DFT results

[r2SCAN meta-GGA] monoclinic ordered Ta0.5Nb0.5WAs4 (Cm, no. 8): avg. distance from W to its 11 NNs = 2.824 Å